VN (P6̄m2), Al solute, Δμi ≤ 0 and vacancy E_f ≥ 0 as the only bounds on the rich limits, no limits from other compounds by RPBE on r2SCAN geometries (remark: the same calculation in r2SCAN missed its lab check; a structure wasn't relaxed in its final electronic state; this route is in doubt) → activation energy for V-vacancy-mediated diffusion at equilibrium under V-rich conditions, referenced to the most stable site 6.00 eV, equilibrium Ea for N-vacancy-assisted diffusion from the ground-state site, V-rich 7.45 eV, equilibrium Ea for V-vacancy-assisted diffusion from the ground-state site, N-rich 4.05 eV, equilibrium activation energy for diffusion by the N vacancy mechanism, relative to its most stable site (N-rich limit) 13.28 eV